DFT results

r2SCAN predicts that Zr2MnRu in P4/mmm has a zirconium 4d density of states at the Fermi energy per eV per zirconium atom of 0.61, a manganese 3d density of states at the Fermi energy per eV per manganese atom of 1.02 and a ruthenium 4d density of states at the Fermi energy per eV per ruthenium atom of 0.38. r2SCAN predicts that Ir1 Nb1 Ta14 in No. 65 has a free-carrier plasma frequency of 5.36 eV, an RMS Fermi velocity of 4.48 ×10⁵ m/s, a ρλ of 8.30 ×10⁻¹⁶ Ω m², a lowest Drude plasma frequency of 4.17 eV, a maximum plasma energy ħω_p of 6.72 eV and a ρ × λ (best axis) of 5.41 ×10⁻¹⁶ Ω m².